Computed values

| Crystal | Case | Theory | Remark | Result |
|---|---|---|---|---|
| breaking of the Si-Si bond by HF in aqueous solution (SiGe modeled as the cluster SiH(GeH3)2-SiH3) | with 3 extra water molecules treated explicitly, 1 mol L⁻¹ etchant, direct pathway involving no adduct | LC-ωPBE-D3(BJ)/SMD//B3LYP-D4 | this method missed its lab check | Gibbs energy of activation at 25 °C taken as the largest increase from the reactants or any preceding minimum 132.6 kJ/mol; log10 k (Eyring, per bond, k in s⁻¹, 25 °C, 1 M etchant) -10.4 |
| hydrolytic cleavage of the Si-Si bond of Si(OH)3-SiH3 in liquid water (cluster model for Si) | 1 further explicit water, in pure water, associative path | PBE0-D3(BJ)/SMD//B3LYP-D4 | this method missed its lab check | Gibbs energy of activation at 25 °C taken as the largest increase from the reactants or any preceding minimum 113.2 kJ/mol; log10 of the pseudo-first-order Eyring rate constant per bond in s⁻¹ at 25 °C in pure water -7.0 |